r2SCAN gives Ce₂Sn₃As₅ (cerium tin arsenide) [R3̄m] (remark: the magnetic order is undecided) a magnetization M of 0.19 μB/atom.